r2SCAN+rVV10 predicts that a surface O atom (bonded to H and Al, and to Si of the adsorbate; 0.1 Å below the adsorbate-free surface's top heavy atom) beside intact adsorbed SiH3Cl on am-Al$_2$O$_3$ with a surface OH concentration of 7.2 per nm² (at a coverage of 0.90/nm²) (remark: one small patch, and a learned potential made the glass; the surface is metastable, as it has a lower form; a bond of the surface opens) has an O-H bond distance of 0.96 angstrom, an O-Al bond distance of 1.83 angstrom and a distance from surface O to the bonded Si atom of the adsorbate of 1.92 angstrom.
r2SCAN+rVV10 predicts that an O atom (bonded to H and C; donating an H bond to O) of intact adsorbed EtCOOH on dehydrated amorphous SiO$_2$ surface exposing strained silicon atoms and bearing 1.4 free OH groups per square nanometer (at a coverage of 0.69/nm²) (remark: one small patch, and a learned potential made the glass; the surface is metastable, as it has a lower form; at best metastable, as a reacted form is lower) has an O-H bond distance of 1.09 angstrom, an O-C bond distance of 1.27 angstrom, a d(H···O) of the donated H-bond of 1.34 angstrom and a height h above the top non-H atom of the adsorbate-free slab of 0.5 angstrom.
r2SCAN+rVV10 predicts that an O atom (bonded to H and C, and to Hf of the surface; donating an H bond to O) of intact adsorbed acetic acid on bare, unpassivated (001) surface of the monoclinic polymorph of HfO$_2$ (at a coverage of 0.95/nm²) (remark: the surface is metastable, as it has a lower form; at best metastable, as a reacted form is lower; a bond of the surface opens) has an O-H bond distance of 0.98 angstrom, an O-C bond distance of 1.49 angstrom, an oxygen–hafnium bond distance to the surface of 2.27 angstrom, a d(H···O) of the donated H-bond of 2.20 angstrom and a height h above the top non-H atom of the adsorbate-free slab of 0.7 angstrom.